Computed values

At the DFT-r2SCAN level, CsRbAgInCl6 in F-43m (remark: doubtful: it includes the strain energy of another functional's geometry) shows an E_mix (ref. Cs2AgInCl6 and Rb2AgInCl6, both Fm-3m) of 0.610 meV/atom.